DFT results

PbSiC2 (P3m1, #156) by HSE06 hybrid DFT → calculated smallest direct gap 1.50 eV
niobium nitride (Nb4N5) (I4/m, #87), (001) surface plane by DFT (PBEsol) → work function 3.4 eV
Cs2S3O10 (P-1, #2) by HSE06 hybrid DFT → calculated energy gap 7.2 eV
Cu31Zn6Ga14 (R3m) by r2SCAN meta-GGA → atomic volume 13 A^3/atom